According to DFT-PBEsol, MgNi2AsP (Fmm2) has a mean atomic volume of 14.1 A^3/atom.
At the B1WC level, InGa2P3 (Imm2) shows a calculated electronic band gap of 2.10 eV.
At the rev-vdW-DF2 level, Te2Se (R3m) ((0001) in-plane biaxial strain of -2.4%) shows a frequency of the lowest Γ-point optical mode (negative values denote imaginary frequencies) of 94.73 cm⁻¹, an average lattice thermal conductivity at 300 K of 3.681 W m⁻¹ K⁻¹, a lattice thermal conductivity κ_⊥ (normal to c) at 300 K of 4.968 W m⁻¹ K⁻¹, a κ_L,c(300 K) of 1.108 W m⁻¹ K⁻¹ and a κ_l,avg (300 K, no isotope scattering) of 3.730 W m⁻¹ K⁻¹.
At the DFT-HSE06 level, TiNbNi2Zn2 (P-3m1) (ε_[1-100] = -2%, uniaxial) shows a calculated electronic band gap of 0.00 eV.
At the DFT-PBEsol level, Cs2RbGaF6 (C2/m) shows a mean electronic dielectric constant ε_∞ of 2.337 and a mean long-wavelength refractive index of 1.529.
At the DFT (LDA) level, RuCuAl (I4mm) shows a density of states N(E) averaged over approximately E_F ± 0.2 eV of 0.968 states/eV per atom and a ⟨v_F⟩ of 2.970 10⁵ m/s.
According to DFT-r2SCAN, ordered Cd0.5Hg0.5Se0.25Te0.75 (P3m1) has an E_form of -0.38 eV/atom.
At the DFT-HSE06 level, SrGaB2S2O4 (P-1) shows a density of states N(E) averaged over approximately E_F ± 0.4 eV of 0.066 states/eV per atom.
According to HSEsol+SOC, ordered HgSe0.6Te0.4 (R3m) (in the Cd5Se3Te2 lattice) has a calculated electronic band gap of 0.00 eV.
At the DFT-r2SCAN level, SrMgZnAl (F-43m) (at 1.5 gigapascals) (remark: without LO-TO splitting) shows a highest optical phonon frequency at Γ of 230 cm⁻¹.
According to PET-MAD-S 1.6 (machine-learned potential), Mo4MgGeC2 (P-6m2) (remark: without LO-TO splitting) has a highest optical phonon frequency at Γ of 573 cm⁻¹.
At the DFT-PBEsol level, ZnTe (F-43m) (-0.8% uniaxial strain along [111]) shows a frequency of the lowest Γ-point optical mode (negative values denote imaginary frequencies) of 182.9 cm⁻¹.
At the DFT-PBEsol level, AgAlTe2O8 (C2/m) shows an E_form of -1.11 eV/atom.
At the PET-MAD-S 1.6 (machine-learned potential) level, germanium telluride (Pnma) (remark: doubtful: it includes the strain energy of another functional's geometry) shows an E_form of -0.02 eV/atom. As measured, GeTe (R3m) has a formation enthalpy of -7.8 kcal/mol (298 K).
At the SevenNet-l3i5 (machine-learned potential) level, La4SeS3Cl4 (Pm) shows a mean atomic volume of 24.5 A^3/atom.
According to TM, ordered Sc0.5Al0.5N (Pmc2_1) (ε_[010] = -0.75%, uniaxial) has a strain energy of 0.154 meV atom⁻¹ and a stress along the uniaxial loading direction (positive for tension) of -0.800 GPa.
According to r²SCAN+SOC, BaYAgTe3 (Cmcm) has an E_form of -1.49 eV/atom.
At the DFT-r2SCAN level, CdAg (R-3m) (remark: doubtful: two programs disagree under PBEsol) shows a unit-cell edge length c of 14.33 Å.
According to DFT-PBEsol, C3Si2 (I4_1/amd) has a density of states N(E) averaged over approximately E_F ± 0.2 eV of 0.130 states/eV per atom.
According to DFT-PBEsol, InAuSb2 (Pmm2) (in the InGaSb2 lattice) has a calculated electronic band gap of 0.00 eV.
According to DFT (LDA), NbNi2Si2 (I4/mmm) has a mean atomic volume of 12.4 A^3/atom.
According to DFT-r2SCAN, TiTa3Nb2N6 (R32) has an a-axis lattice constant of 5.120 Å, a unit-cell edge length c of 16.55 Å, a mass per unit volume of 11.41 g cm⁻³ and a mean NN distance of 2.189 Å.
According to DFT-PBEsol, Ba2Zn2As2O (I4/mmm) has a mean atomic volume of 22.6 A^3/atom.
At the EAM (force field) level, Ti3W5 (Im-3m) shows a Voigt–Reuss–Hill shear modulus of 109.7 GPa, an E_VRH of 284.1 GPa, an elastic stiffness c11 of 344.2 GPa, an elastic stiffness c12 of 174.9 GPa, an elastic stiffness c44 of 130.4 GPa and a Hill-averaged Poisson ratio of 0.295.